Calculated properties

* BiRuSr2O6 (P4/mmm, tetragonal): DFT (PBE) atomic volume 15 Å³ per atom
* AlMoCo2 (Fm-3m, cubic): LAK magnetic moment per atom 0.7 μB/atom
* tetragonal TiPbO3 (P4mm, tetragonal): mBJ calculated minimum direct energy gap 2.931 eV
* RbF, 2D sheet: HSE06@PBE calculated electronic band gap 6.6 eV
* ordered Ge0.25Si0.75 (P3m1, trigonal), P = 0.5 GPa: TPSS mh* (harmonic average over directions) 0.215 m₀
* hcp Ru: PBEsol+SOC DOS within ~0.2 eV of EF 0.818 states/eV per atom, ⟨vF⟩ 6.610 10⁵ m/s
* In3GaPSb3 (Pmm2), +2.25% biaxial strain in the (001) plane: r2SCAN+D3(BJ)-ATM atomic volume 31 Å³ per atom
* In2EuSi2 (P4mm, tetragonal), at the lattice parameters of CaIn2Si2: DFT (PBE) magnetic moment per atom 1.4 μB/atom
* Cd2MgO3 (P3m1, trigonal): RPBE electron effective mass m* 0.13 m₀
* AlMo (Cmmm, orthorhombic): DFT (PBEsol) bulk modulus 188 GPa
* Al2Ga2N3P (Cm, monoclinic), +2.4% uniaxial deformation along [010]: DFT (PBE) atomic volume 14 Å³ per atom
* antiperovskite Co3ZnC: DFT (PBE) atomic volume 10 Å³ per atom